Calculated properties

## clean TiN (100) facet, reaction Ru(tmm)(CO)3 → Ru(tmm)(CO)2* + CO* (Ru(tmm)(CO)3 = tricarbonyl(trimethylenemethane)ruthenium) at a full inhibitor layer of diethyl sulfide (bound by Et2S → C2H5S* + C2H5*; 2.2 per nm²), less one molecule per cell,, 1.78 nm² surface unit cell
optB88-vdW//r2SCAN+rVV10 results
remark: not checked against measurements; from a constrained structure, not a true saddle
E_TS relative to the separated reactants: -0.56 eV
activation energy E_a referenced to the adsorbed state: 0.60 eV
change in transition-state energy on inhibition, inhibited minus uninhibited, most favourable site on each surface: 0.01 eV

## bare (111) face of copper, reaction HfCp(OMe)3 → Hf(OMe)3* + C5H5* (HfCp(OMe)3 = (cyclopentadienyl)trimethoxohafnium) at a full inhibitor layer of butanethiol (bound by BuSH → C4H9S* + ½ H2; 6.1 per nm²), 1.48 nm² surface unit cell
r2SCAN+rVV10 results
remark: not checked against measurements; a structure isn't fully relaxed; a surface atom is drawn up, over an unknown barrier; from a constrained structure, not a true saddle; its electronic state is in doubt
E_TS relative to the separated reactants: 4.16 eV
activation energy E_a referenced to the adsorbed state: 4.58 eV
change in transition-state energy on inhibition, inhibited minus uninhibited, most favourable site on each surface: 4.73 eV

## amorphous HfO2 with 6.7×10¹⁴ OH/cm², reaction O-[C3H9Si]* + ZnEt2 → O-ZnEt* + [C3H9Si]Et (ZnEt2 = diethylzinc) at a full inhibitor layer of (dimethylamino)trimethylsilane (bound by SiMe3(NMe2) + H* → SiC3H9* + C2H7N; 2.5 per nm²), 1.19 nm² surface unit cell
optB88-vdW//r2SCAN+rVV10 results
remark: not checked against measurements; one patch of a glass that a learned potential made
E_TS relative to the separated reactants: 1.60 eV
activation energy E_a referenced to the adsorbed state: 2.32 eV
ΔE, separated reactants → adsorbed products: -0.80 eV
reaction energy between isolated reactants and isolated products: 0.19 eV

## bare Mo(110), reaction Mo(CO)6 → Mo(CO)6* (between the inhibitors) at a full inhibitor layer of iodoethane (bound by EtI → C2H5* + I*; 2.6 per nm²), less one molecule per cell,, 1.54 nm² cell
optB88-vdW//r2SCAN+rVV10 results
remark: not checked against measurements; the inhibitors move aside, over an unknown barrier; the top is only an upper limit; the top may be a constrained point on the way into the layer
E_TS relative to the separated reactants: -1.16 eV